Calculated properties

Hf<sub>4</sub>Ta<sub>2</sub>TlB<sub>8</sub>Bi (space group Imm2, no. 44)
functional: PBEsol
ΔH<sub>f</sub>: -0.77 eV atom⁻¹

LiAgZnGaAlS5 (space group P21)
functional: HSE06
ΔH<sub>f</sub>: -1.01 eV atom⁻¹

AcSBr (space group R-3m)
functional: r2SCAN
ΔH<sub>f</sub>: -2.48 eV atom⁻¹

zinc metatitanate (ZnTiO<sub>3</sub>) (space group Fddd, no. 70)
functional: HSE06
ΔH<sub>f</sub>: -2.52 eV atom⁻¹
measured: ZnTiO3 (R-3): formation enthalpy = -2.681 eV/atom (298 K)

Re2Al2GeSi (space group Amm2)
functional: r2SCAN
ΔH<sub>f</sub>: -0.34 eV atom⁻¹

LaTaO4 (space group I41/amd)
functional: r2SCAN
ΔH<sub>f</sub>: -3.42 eV atom⁻¹

(H<sub>3</sub>O)<sub>3</sub>Cd<sub>3</sub>(HCl)<sub>3</sub>I<sub>6</sub>ClF<sub>2</sub> (space group Cm, no. 8)
functional: r2SCAN
ΔH<sub>f</sub>: -0.92 eV atom⁻¹

Tm<sub>2</sub>Re<sub>3</sub>Si<sub>4</sub> (space group P2<sub>1</sub>/c, no. 14)
functional: r2SCAN
ΔH<sub>f</sub>: -0.64 eV atom⁻¹

CsZr<sub>14</sub>Ga<sub>4</sub>Sn<sub>2</sub>Si<sub>8</sub> (space group Immm, no. 71)
functional: r2SCAN
ΔH<sub>f</sub>: -0.81 eV atom⁻¹

TiAl<sub>12</sub> (space group R-3, no. 148)
functional: r2SCAN
ΔH<sub>f</sub>: -0.09 eV atom⁻¹

TlHoSe<sub>2</sub> (space group R-3m, no. 166)
functional: HSE06+D3
ΔH<sub>f</sub>: -1.57 eV atom⁻¹

stannite Cu2ZnSiS4 (space group I-42m)
functional: r2SCAN
ΔH<sub>f</sub>: -0.68 eV atom⁻¹